Calculated properties

diffusion of the pair of substitutional Sb and a vacancy on Si sites along the (114)[1-10] symmetric tilt grain boundary in C11b MoSi2
functional: DFT-r2SCAN
remark: not checked against measurements
segregation energy relative to the same defect in bulk MoSi2 (negative = favourable): -3.20 eV